1. InGaSSe, atomically thin sheet, uniaxial strain of +2% parallel to the shortest primitive vector: HSE03 computed E_gap 1.93 eV